First-principles data

PbO2 [Pnma], -0.75% biaxial strain in the (010) plane | r2SCAN | strain-induced change in total energy 1.062 meV atom⁻¹ | direction-averaged in-plane stress σip (positive for tension) -1.416 GPa
titanium copper boride (Ti2Cu6B) [No. 225], on the lattice of Ti2Ir6B | BEEF-vdW | magnetic moment 0.39 μB/atom
zinc copper sulfide (Zn3CuS4) [No. 215] | LDA | electronic density of states near the Fermi level (within about 0.2 eV) 0.579 states/eV per atom
Nb3V2W3 intermetallic [No. 71] | optB86b-vdW | electronic density of states near the Fermi level (within about 0.2 eV) 0.876 states/eV per atom
Pb5SnZnTe7 [R3m] | r2SCAN | mean atomic volume 33.6 Å3/atom
niobium ruthenium silicide (NbRuSi) [No. 62] | PBEsol | mean atomic volume 14.5 Å3/atom
strontium cobalt vanadium oxide (Sr3CoVO6) [No. 167] | PBE+U | calculated lowest unoccupied minus highest occupied band energy on the Brillouin-zone sampling grid (can exceed the band gap, 0 if smaller than 0.1 eV) 1.23 eV
hafnium zirconium selenide (HfZr2Se6) [No. 163], +1% biaxial strain in the (0001) plane | HSE06+D3(BJ) | calculated E_gap 1.06 eV
Mg4Hg2STe5 [P3m1] | PET-MAD-S 1.6 (machine-learned potential) | lowest ω_opt(Γ) (< 0 if imaginary) -49.09 cm^-1
FeWO4Cl [No. 59], spins 90° spiral | LDA+U | magnetic moment 0.00 μB/atom
cobalt tin telluride (CoSnTe) [No. 14] | SevenNet-l3i5 (machine-learned potential) | E_f -0.22 eV atom⁻¹
ordered MgTe0.25Se0.25S2.5 [No. 2], at 2 GPa | SCAN | electronic density of states near the Fermi level (within about 0.4 eV) 0.205 states/eV per atom
Pb2STe [I-42d] | mTASK | calculated E_gap 1.87 eV
AlB6P7 [No. 146] | SCAN (remark: doubtful: it includes the strain energy of another functional's geometry) | E_f -0.41 eV atom⁻¹
ordered ZnS0.6Se0.4 [No. 8] | r2SCAN | mean distance d_avg of the 4 nearest atoms from the Zn site 2.381 angstrom
sodium silver lanthanum phosphide (NaAg2LaP2) [No. 164] | PET-OMAD-S (machine-learned potential) | mean atomic volume 20.6 Å3/atom
palladium platinum copper oxide (PdPtCu2O4) [No. 10], -1% uniaxial strain along [001] | r2SCAN | electronic density of states near the Fermi level (within about 0.2 eV) 0.727 states/eV per atom | σ_uniaxial (tensile > 0) -2.781 GPa
Lu6TeO12 [No. 148] | SOGGA11 (remark: doubtful: it includes the strain energy of another functional's geometry) | E_f -2.66 eV atom⁻¹
FrKNaAs [P-3m1] | PET-MAD-S 1.6 (machine-learned potential) (remark: doubtful: it relaxed to a cell whose proportions differ from the given one's by over 8%) | C11 30.17 GPa | C12 6.63 GPa | C13 2.16 GPa | C33 11.09 GPa | C44 0.22 GPa
ordered Ta0.5Nb0.5VO3 [No. 146], spins alternating (0001) planes | HSE06 | highest spin moment of any atom 2.384 μ_B
gadolinium cobalt lead silicide (GdCoPbSi2) [No. 39] | PBEsol+U+SOC | magnetic moment 1.40 μB/atom
VPd5 intermetallic [No. 65], -0.8% biaxial strain in the (100) plane | LDA | electronic density of states near the Fermi level (within about 0.2 eV) 1.002 states/eV per atom | degree of spin polarisation around EF 35.10 % | highest spin moment of any atom 0.715 μ_B
RbBr3 (rubidium tribromide) [No. 166] | WC | mean atomic volume 48.5 Å3/atom
As2S2Se [Pnnm] | r2SCAN | B0 26 GPa